First-principles data

TaWMo3 (Cm)
functional: EAM (force field)
bulk modulus K: 263 GPa